Formula, System, Method, Remark, Result
non-crystalline InGaZnO4 formed by cooling at 3 kelvin per picosecond, "O atom (bonded to 1 In, 1 Ga and 2 Zn; 2.56 Å from the defect) at an O vacancy holding one H (charge -1; as H on metal; the missing O was bonded to 1 In, 1 Ga and 1 Zn; nearest metals In at 1.7 Å, Ga at 1.8 Å, Zn at 2.1 Å, Zn at 2.8 Å and Ga at 3.1 Å)", HSE06 on r²SCAN geometries, "such values missed their lab check; a learned potential made the glass; metals trap two of the electrons, and in HSE06 such forms are almost never as stable as charge +1", quadrupole coupling C_Q of ¹⁷O -3.41 MHz
amorphous indium gallium zinc oxide with an atomic ratio of In:Ga:Zn = 3:1:2, "O atom (bonded to 3 In and 1 Ga; 3.81 Å from the defect) at interstitial H (charge +1; as a hydroxyl; nearest metals In at 2.6 Å, In at 2.6 Å, In at 2.7 Å, Ga at 2.8 Å and Ga at 2.9 Å)", r²SCAN, such values missed their lab check; a learned potential made the glass, quadrupole coupling C_Q of ¹⁷O -3.40 MHz; field-gradient asymmetry η 0.22
amorphous indium gallium zinc oxide with an atomic ratio of In:Ga:Zn = 2:1:1, "O atom (bonded to 1 In, 1 Ga and 1 Zn at 1.94 to 2.06 Å), defect-free, quenched sample 1", LAK on r²SCAN geometries, such values missed their lab check; a learned potential made the glass, quadrupole coupling C_Q of ¹⁷O 4.37 MHz
amorphous In-Ga-O with In:Ga = 1:5, "O atom (bonded to 3 Ga; 2.95 Å from the defect) at interstitial H (charge -1; as H on metal; nearest metals Ga at 1.7 Å, In at 2.0 Å, Ga at 3.1 Å, Ga at 3.2 Å and Ga at 3.2 Å)", LAK on r²SCAN geometries, such values missed their lab check; a learned potential made the glass; usually not the lowest form at this charge; includes a lasting rearrangement of the glass, quadrupole coupling C_Q of ¹⁷O 4.46 MHz